{"compound": "bare Ru(0001)", "system": "1,3-dimethylimidazol-2-ylidene adsorbed, 1.01 nm² cell", "method": "transition-state theory on optB88-vdW//r2SCAN+rVV10", "remark": "not checked against measurements", "k_B T² d ln k_des/dT for molecular desorption at 250 °C [eV]": 2.56, "common logarithm of k_des in s⁻¹ for the molecularly adsorbed species leaving intact at 150 °C": -11.0, "common logarithm of k_des in s⁻¹ for the molecularly adsorbed species leaving intact at 250 °C": -5.1, "common logarithm of k_des in s⁻¹ for the molecularly adsorbed species leaving intact at 350 °C": -1.1, "common logarithm of k_des in s⁻¹ for the molecularly adsorbed species leaving intact at 450 °C": 1.7}
{"compound": "dried a-SiO₂ substrate with strained Si exposed at the surface and free OH at 1.4 groups/nm²", "system": "GeCl4 adsorbed, cell footprint 1.45 nm²", "method": "transition-state theory on HSE06-D3(BJ)//r2SCAN+rVV10", "remark": "not checked against measurements; one patch of a glass that a learned potential made; the slab has a lower form", "k_B T² d ln k_des/dT for molecular desorption at 250 °C [eV]": 0.60, "common logarithm of k_des in s⁻¹ for the molecularly adsorbed species leaving intact at 150 °C": 8.8, "common logarithm of k_des in s⁻¹ for the molecularly adsorbed species leaving intact at 250 °C": 10.2, "common logarithm of k_des in s⁻¹ for the molecularly adsorbed species leaving intact at 350 °C": 11.1, "common logarithm of k_des in s⁻¹ for the molecularly adsorbed species leaving intact at 450 °C": 11.7}
{"compound": "amorphous HfO2 with 6.7 OH per nm²", "system": "H2 adsorbed on a full inhibitor layer of acetic acid (bound by AcOH + OH* → C2H3O2* + H2O; 6.7 per nm²), 1.19 nm² cell", "method": "transition-state theory on rev-vdW-DF2//r2SCAN+rVV10", "remark": "r2SCAN+rVV10 missed its lab check on layers' densities and losses; one patch of a glass that a learned potential made", "k_B T² d ln k_des/dT for molecular desorption at 250 °C [eV]": 0.01, "common logarithm of k_des in s⁻¹ for the molecularly adsorbed species leaving intact at 150 °C": 12.4, "common logarithm of k_des in s⁻¹ for the molecularly adsorbed species leaving intact at 250 °C": 12.4, "common logarithm of k_des in s⁻¹ for the molecularly adsorbed species leaving intact at 350 °C": 12.4, "common logarithm of k_des in s⁻¹ for the molecularly adsorbed species leaving intact at 450 °C": 12.4}
{"compound": "amorphous Si₃N₄ with 4.3×10¹⁴ cm⁻² NH₂ and 4.3×10¹⁴ cm⁻² NH", "system": "MoCl5 adsorbed on a full inhibitor layer of pinacolborane (bound by HBpin + H* → BC6H12O2* + H2; 1.7 per nm²), cell footprint 1.16 nm²", "method": "transition-state theory on optB88-vdW//r2SCAN+rVV10", "remark": "not checked against measurements; one patch of a glass that a learned potential made; the slab has a lower form; with estimated vibrations", "k_B T² d ln k_des/dT for molecular desorption at 400 °C [eV]": 0.95, "common logarithm of k_des in s⁻¹ for the molecularly adsorbed species leaving intact at 250 °C": 7.3, "common logarithm of k_des in s⁻¹ for the molecularly adsorbed species leaving intact at 400 °C": 9.4, "common logarithm of k_des in s⁻¹ for the molecularly adsorbed species leaving intact at 550 °C": 10.7}
{"compound": "amorphous Al₂O₃ with 7.2 OH/nm²", "system": "H2O adsorbed on a full inhibitor layer of (dimethylamino)trimethylsilane (bound by SiMe3(NMe2) + H* → SiC3H9* + C2H7N; 2.7 per nm²), cell footprint 1.11 nm²", "method": "transition-state theory on HSE06-D3(BJ)//r2SCAN+rVV10", "remark": "r2SCAN+rVV10 missed its lab check on layers' densities and losses; one patch of a glass that a learned potential made; the slab has a lower form", "k_B T² d ln k_des/dT for molecular desorption at 250 °C [eV]": 0.64, "common logarithm of k_des in s⁻¹ for the molecularly adsorbed species leaving intact at 150 °C": 9.0, "common logarithm of k_des in s⁻¹ for the molecularly adsorbed species leaving intact at 250 °C": 10.4, "common logarithm of k_des in s⁻¹ for the molecularly adsorbed species leaving intact at 350 °C": 11.4, "common logarithm of k_des in s⁻¹ for the molecularly adsorbed species leaving intact at 450 °C": 12.1}
{"compound": "TiN(111) with a full monolayer of O at the next-layer N lattice sites and 1/3 ML H bonded to O", "system": "trimethylaluminium adsorbed, cell footprint 0.93 nm²", "method": "transition-state theory on optB88-vdW//r2SCAN+rVV10", "remark": "not checked against measurements", "k_B T² d ln k_des/dT for molecular desorption at 250 °C [eV]": 1.51, "common logarithm of k_des in s⁻¹ for the molecularly adsorbed species leaving intact at 150 °C": 1.3, "common logarithm of k_des in s⁻¹ for the molecularly adsorbed species leaving intact at 250 °C": 4.7, "common logarithm of k_des in s⁻¹ for the molecularly adsorbed species leaving intact at 350 °C": 7.1, "common logarithm of k_des in s⁻¹ for the molecularly adsorbed species leaving intact at 450 °C": 8.7}
{"compound": "clean (110) surface of tungsten", "system": "bis(ethylbenzene)molybdenum adsorbed on a full inhibitor layer of aniline (bound by aniline → C6H6N* + ½ H2; 2.0 per nm²), cell footprint 1.48 nm²", "method": "transition-state theory on rev-vdW-DF2//r2SCAN+rVV10", "remark": "not checked against measurements; a structure isn't fully relaxed; with estimated vibrations", "k_B T² d ln k_des/dT for molecular desorption at 250 °C [eV]": 0.90, "common logarithm of k_des in s⁻¹ for the molecularly adsorbed species leaving intact at 150 °C": 7.7, "common logarithm of k_des in s⁻¹ for the molecularly adsorbed species leaving intact at 250 °C": 9.8, "common logarithm of k_des in s⁻¹ for the molecularly adsorbed species leaving intact at 350 °C": 11.2}
{"compound": "clean (110) surface of molybdenum", "system": "bis(tert-butylimido)bis(dimethylamido)molybdenum adsorbed on a full inhibitor layer of trimethoxy(propyl)silane (bound by Si(nPr)(OMe)3 → SiC5H13O2* + CH2O* + ½ H2; 2.0 per nm²), less one molecule per cell,, cell footprint 1.54 nm²", "method": "transition-state theory on rev-vdW-DF2//r2SCAN+rVV10", "remark": "not checked against measurements; it binds more strongly between the inhibitors; rates may be too high at low temperature; with estimated vibrations", "k_B T² d ln k_des/dT for molecular desorption at 250 °C [eV]": 0.94, "common logarithm of k_des in s⁻¹ for the molecularly adsorbed species leaving intact at 150 °C": 8.5, "common logarithm of k_des in s⁻¹ for the molecularly adsorbed species leaving intact at 250 °C": 10.7, "common logarithm of k_des in s⁻¹ for the molecularly adsorbed species leaving intact at 350 °C": 12.1}